Calculated properties

DFT (r2SCAN) run on Ni8YCa4Si2 (space group I4_1/a) finished: magnetic moment per atom = 0.00 μB/atom
r²SCAN+rVV10 run on Nb3Mo2In2B5 (space group Cmcm) finished: magnetic moment per atom = 0.00 μB/atom
r²SCAN+U run on CaPbV2O8 (space group Pnnm) finished: magnetic moment per atom = 0.00 μB/atom
r²SCAN+U run on Ni15Y15PbTlO56 (space group R-3m) finished: magnetic moment per atom = 0.00 μB/atom